{"formula": "Ag3 Ta1 Te4", "sg": "P-43m", "xc": "r²SCAN+rVV10", "density ρ [g/cc]": 6.55, "energy above the lowest-energy combination of other phases [meV/atom]": -5, "energy of cohesion [eV per atom]": 3.67}
{"formula": "Ca1 Cu1 Li1 Sn2 Te4", "sg": "R3m", "xc": "HSE", "average volume per atom [Å³/atom]": 28.7}
{"formula": "LaRuSn3", "sg": "Pm-3n", "xc": "Meep, on r²SCAN", "dense L/S contrast of the mask [%]": 92.4, "mask ΔBF between two pitches [nm]": 11.8}
{"formula": "Bi5 La3 Mg1", "sg": "P63/mcm", "xc": "r²SCAN", "density ρ [g/cc]": 8.91, "energy of cohesion [eV per atom]": 3.64, "D(E_F) [per eV per atom]": 0.598}